Computed values

According to SevenNet-0 (machine-learned potential), V11Ir in Immm (remark: without LO-TO splitting) has a highest optical phonon frequency at Γ of 229 cm⁻¹. According to evGW@r²SCAN, stannite Cu2CdSnS4 in #121 (remark: doubtful) has a calculated largest gap near EF of 0.231 eV. Measurements on it find a band gap of 1.38 eV (tetragonal).